Computed values

Task: estimate the r2SCAN+U shifted to the HSE06 gap result for Li2Mn5O10 [P-1].
Answer: long-wavelength refractive index 2.52, optical permittivity ε_opt 6.35, real part of the complex refractive index at 589 nm 3.90, optical birefringence (λ → ∞) 0.428, optical anisotropy Δn (589 nm) 2.935 and direct absorption edge (α = 1 μm⁻¹) 2.06 eV

Q: What does r2SCAN+rVV10 shifted to the HSE06 gap give for CsVCl14 [C2]?
A: The long-wavelength refractive index is 2.38, the optical permittivity ε_opt is 5.65, the real part of the complex refractive index at 589 nm is 1.51, the optical birefringence (λ → ∞) is 1.352, the optical anisotropy Δn (589 nm) is 1.416 and the direct absorption edge (α = 1 μm⁻¹) is 1.00 eV.

Measurements on ZnS (phase not stated) find a refractive index of 2.26 (at 3000 nm) and an electronic permittivity of 5.2. Measurements on ZnS (wurtzite, P63mc) find a size of the birefringence of 0.02.
Task: estimate the r2SCAN shifted to the HSE06 gap result for 30R-ZnS [R3m].
Answer: long-wavelength refractive index 2.28, optical permittivity ε_opt 5.21, real part of the complex refractive index at 589 nm 2.37, optical birefringence (λ → ∞) 0.004, optical anisotropy Δn (589 nm) 0.004 and Abbe number 20

Q: What does r2SCAN+U+rVV10 shifted to the HSE06 gap give for CsMnSeBr6 [P1]?
A: The long-wavelength refractive index is 2.44, the optical permittivity ε_opt is 5.94, the real part of the complex refractive index at 589 nm is 2.17, the optical birefringence (λ → ∞) is 0.492, the optical anisotropy Δn (589 nm) is 0.846 and the direct absorption edge (α = 1 μm⁻¹) is 1.16 eV.

Q: What does r2SCAN shifted to the HSE06 gap give for ordered ZnGeAs0.5P1.5 [C2]?
A: The long-wavelength refractive index is 3.22, the optical permittivity ε_opt is 10.4, the real part of the complex refractive index at 589 nm is 3.82, the optical birefringence (λ → ∞) is 0.032, the optical anisotropy Δn (589 nm) is 0.079 and the direct absorption edge (α = 1 μm⁻¹) is 2.07 eV.

Task: estimate the r2SCAN shifted to the HSE06 gap result for Zn3BeSe4 [P-43m].
Answer: long-wavelength refractive index 2.43, optical permittivity ε_opt 5.93, real part of the complex refractive index at 589 nm 2.56, Abbe number 14, direct absorption edge (α = 1 μm⁻¹) 3.02 eV and calculated offset of the absorption onset above the band gap 0.03 eV

Task: estimate the r2SCAN+rVV10 shifted to the HSE06 gap result for C9H6N2O5 [P-1].
Answer: long-wavelength refractive index 1.85, optical permittivity ε_opt 3.41, real part of the complex refractive index at 589 nm 1.96, optical birefringence (λ → ∞) 0.637, optical anisotropy Δn (589 nm) 0.819 and Abbe number 7.7

Q: What does r2SCAN shifted to the HSE06 gap give for ordered Mg0.75Zn0.25O [R-3m]?
A: The long-wavelength refractive index is 1.77, the optical permittivity ε_opt is 3.12, the real part of the complex refractive index at 589 nm is 1.79, the optical birefringence (λ → ∞) is 0.003, the optical anisotropy Δn (589 nm) is 0.003 and the Abbe number is 56.

Q: What does r2SCAN shifted to the HSE06 gap give for SrZnPuO5 [C2/c]?
A: The long-wavelength refractive index is 2.10, the optical permittivity ε_opt is 4.43, the real part of the complex refractive index at 589 nm is 2.25, the optical birefringence (λ → ∞) is 0.067, the optical anisotropy Δn (589 nm) is 0.242 and the direct absorption edge (α = 1 μm⁻¹) is 2.51 eV.

Q: What does r2SCAN+rVV10 shifted to the HSE06 gap give for niobium tetrabromide (NbBr4) [C2/m]?
A: The long-wavelength refractive index is 2.44, the optical permittivity ε_opt is 5.94, the real part of the complex refractive index at 589 nm is 2.75, the optical birefringence (λ → ∞) is 0.410, the optical anisotropy Δn (589 nm) is 0.616 and the direct absorption edge (α = 1 μm⁻¹) is 2.32 eV.

Q: What does r2SCAN shifted to the HSE06 gap give for SrCrTeO6 [P312]?
A: The long-wavelength refractive index is 1.93, the optical permittivity ε_opt is 3.71, the real part of the complex refractive index at 589 nm is 1.98, the optical birefringence (λ → ∞) is 0.122, the optical anisotropy Δn (589 nm) is 0.144 and the Abbe number is 20.

Q: What does r2SCAN shifted to the HSE06 gap give for La2CF2 [P-3m1]?
A: The long-wavelength refractive index is 2.57, the optical permittivity ε_opt is 6.61, the real part of the complex refractive index at 589 nm is 2.97, the optical birefringence (λ → ∞) is 0.153, the optical anisotropy Δn (589 nm) is 0.241 and the direct absorption edge (α = 1 μm⁻¹) is 1.62 eV.

Task: estimate the r2SCAN shifted to the HSE06 gap result for KZr2(AsO4)3 [R-3c].
Answer: long-wavelength refractive index 1.69, optical permittivity ε_opt 2.84, real part of the complex refractive index at 589 nm 1.71, optical birefringence (λ → ∞) 0.018, optical anisotropy Δn (589 nm) 0.019 and Abbe number 45

Q: What does r2SCAN+rVV10 shifted to the HSE06 gap give for CaAl2Br8 [C2/m]?
A: The long-wavelength refractive index is 1.76, the optical permittivity ε_opt is 3.08, the real part of the complex refractive index at 589 nm is 1.79, the optical birefringence (λ → ∞) is 0.038, the optical anisotropy Δn (589 nm) is 0.040 and the Abbe number is 36.

Q: What does r2SCAN shifted to the HSE06 gap give for HoErAc2O6 [P2_1/c]?
A: The long-wavelength refractive index is 1.99, the optical permittivity ε_opt is 3.95, the real part of the complex refractive index at 589 nm is 2.02, the optical birefringence (λ → ∞) is 0.030, the optical anisotropy Δn (589 nm) is 0.032 and the Abbe number is 44.

Q: What does r2SCAN shifted to the HSE06 gap give for Fr2(HF2)F2 [P4/mmm]?
A: The long-wavelength refractive index is 1.52, the optical permittivity ε_opt is 2.30, the real part of the complex refractive index at 589 nm is 1.53, the optical birefringence (λ → ∞) is 0.173, the optical anisotropy Δn (589 nm) is 0.206 and the Abbe number is 36.

Task: estimate the r2SCAN+U shifted to the HSE06 gap result for MgFeO(BO3) warwickite.
Answer: long-wavelength refractive index 1.88, optical permittivity ε_opt 3.55, real part of the complex refractive index at 589 nm 1.94, optical birefringence (λ → ∞) 0.028, optical anisotropy Δn (589 nm) 0.040 and Abbe number 19

Task: estimate the r2SCAN shifted to the HSE06 gap result for Ca2BiRhO6 [P21/c].
Answer: long-wavelength refractive index 2.85, optical permittivity ε_opt 8.13, real part of the complex refractive index at 589 nm 4.23, optical birefringence (λ → ∞) 0.103, optical anisotropy Δn (589 nm) 0.413 and direct absorption edge (α = 1 μm⁻¹) 1.56 eV

Task: estimate the r2SCAN shifted to the HSE06 gap result for RbRuF6 [R-3m].
Answer: long-wavelength refractive index 1.62, optical permittivity ε_opt 2.64, real part of the complex refractive index at 589 nm 1.65, optical birefringence (λ → ∞) 0.016, optical anisotropy Δn (589 nm) 0.016 and Abbe number 29

Task: estimate the r2SCAN+U shifted to the HSE06 gap result for CuCr2(P2O7)2 [P21/c].
Answer: long-wavelength refractive index 1.67, optical permittivity ε_opt 2.80, real part of the complex refractive index at 589 nm 1.69, optical birefringence (λ → ∞) 0.028, optical anisotropy Δn (589 nm) 0.034 and Abbe number 41

In the lab, (NH4)2Mg(SO4)2·6H2O (P21/c) shows a refractive index of 1.473 (boussingaultite, single crystal, at 589 nm, middle principal value, artificial crystals, prism method) and a size of the birefringence of 0.01 (boussingaultite, single crystal, at 589 nm).
Q: What does r2SCAN+rVV10 shifted to the HSE06 gap give for (NH4)2Mg(SO4)2·6H2O [P21/c]?
A: The long-wavelength refractive index is 1.49, the optical permittivity ε_opt is 2.22, the real part of the complex refractive index at 589 nm is 1.50, the optical birefringence (λ → ∞) is 0.011, the optical anisotropy Δn (589 nm) is 0.011 and the Abbe number is 87.

Task: estimate the r2SCAN+rVV10 shifted to the HSE06 gap result for Fr2SnCl4 [I4/mmm].
Answer: long-wavelength refractive index 1.96, optical permittivity ε_opt 3.83, real part of the complex refractive index at 589 nm 2.45, optical birefringence (λ → ∞) 0.181, optical anisotropy Δn (589 nm) 0.790 and direct absorption edge (α = 1 μm⁻¹) 2.03 eV

Task: estimate the r2SCAN+rVV10 shifted to the HSE06 gap result for CuInSnSe4 [Imma].
Answer: long-wavelength refractive index 3.33, optical permittivity ε_opt 11.1, real part of the complex refractive index at 589 nm 3.18, optical birefringence (λ → ∞) 0.133, optical anisotropy Δn (589 nm) 0.269 and direct absorption edge (α = 1 μm⁻¹) 0.84 eV

Q: What does r2SCAN+rVV10 shifted to the HSE06 gap give for Mo2Sb2O11 [R-3m]?
A: The long-wavelength refractive index is 1.94, the optical permittivity ε_opt is 3.77, the real part of the complex refractive index at 589 nm is 1.99, the optical birefringence (λ → ∞) is 0.038, the optical anisotropy Δn (589 nm) is 0.034 and the Abbe number is 24.